Computed values

CCHCHCCHO* → CHCCHCHC* + O* on Rh(211) / harmonic transition-state theory on RPBE//rev-vdW-DF2 / lg(k_fwd/s⁻¹) at 200 °C 1.7 / lg(k_fwd/s⁻¹) at 300 °C 3.6 / lg(k_fwd/s⁻¹) at 400 °C 5.0 / common logarithm of the rate constant of the back reaction in s⁻¹ per site, at 300 °C and unit coverages 1.0